## Sn₄S₅TeSe₂ (Cm, monoclinic)
SevenNet-l3i5 (machine-learned potential) results
compression modulus: 30 GPa

## alpha-ZnP2 (P43212), (001) surface, 9.2 Å film
DFT-PBEsol results
average distance from each atom to its closest neighbor: 2.220 Å
film thickness t from the outermost nuclear positions: 7.387 Å
minimum nearest-neighbour distance: 2.171 Å

## Mn₄Ru₂SiGe (P4̄m2, tetragonal)
rev-vdW-DF2 results
remark: doubtful: it includes the strain energy of another functional's geometry
energy relative to the composition-weighted average of Mn₂RuSi and Mn₂RuGe in their F4̄3m forms: 2.402 meV atom⁻¹

## intermetallic HfZr₃ (Imm2, orthorhombic)
PET-OMAD-S (machine-learned potential) results
compression modulus: 91 GPa

## thortveitite-type Mg2As2O7 (C2/m), neutral O interstitial, 33-atom cell
DFT-r2SCAN results
calculated largest energy gap near the Fermi level: 1.945 eV
calculated electronic gap between occupied and empty levels: 1.945 eV

## CoPdGe (cobalt palladium germanide) (P4/nmm, tetragonal), (100) surface, 8.9 Å slab
DFT-r2SCAN results
remark: doubtful
electron work function: 4.6 eV

## Sn₂SiGe₃ (P3m1, trigonal), Al-for-Sn substitution (next to 3 Ge and 1 Si), sublattice concentration 1/8
DFT-r2SCAN results
a: 4.164 Å
lattice parameter c: 10.29 Å
mean dopant-site bond length (CN = 4): 2.463 Å
volume change per atom: -1.872 %

## magnesium metasilicate (C2/m, monoclinic)
DFT-PBE results
enthalpy of formation: -2.8 eV/atom
expt.: MgSiO3 (enstatite, Pbca): formation enthalpy = -1545.6 kJ/mol (298 K, assessed for consistency with phase equilibria)

## SrCaTi2O6 (I-42m), neutral O vacancy (site 2 of 2), 40-atom cell
RPBE results
remark: doubtful: the moment doesn't fit the electron count, so bands are partly filled on this k-mesh
total spin moment ms of the cell: 1.774 μ_B
max. atomic spin moment ms: 0.298 μ_B

## Li16TaNbP8O (R3)
DFT-PBEsol results
enthalpy of formation: -0.8 eV/atom

## Ge₁₁Si (P3m1, trigonal), neutral Si-on-Ge antisite (site 8 of 11), simulation box of 48 atoms
DFT-PBE results
average outward relaxation of the first-neighbor shell around the defect: -0.042 Å
maximum change in position of a host atom: 0.054 Å

## HfTiN₂Br₂ (P2₁/m, monoclinic)
SevenNet-0+D3(BJ) (machine-learned potential) results
compression modulus: 42 GPa

## Mo4Se5S3 (Cm), sheet, 2 layers
PET-MAD-S 1.6+D3(BJ) (machine-learned potential) results
cleavage energy: 0.4 J m-2

## SiGe₇ (P4̄3m, cubic), neutral H at an interstitial site, simulation box of 32 atoms
DFT-PBEsol results
maximum change in position of a host atom: 0.503 Å

## spinel CdAl2S4 (Fd-3m), As substituting for S, 12.5% As
DFT-r2SCAN results
remark: doubtful
total spin moment ms of the cell: 0.487 μ_B
max. atomic spin moment ms: 0.115 μ_B

## Li₃Cl₂I (I4/mmm, tetragonal), (100) surface, 9.7 Å slab
PET-OMAD-S (machine-learned potential) results
remark: doubtful: the cell's symmetry or starting geometry may have kept it from a lower structure
γ_surf: 0.2 J m-2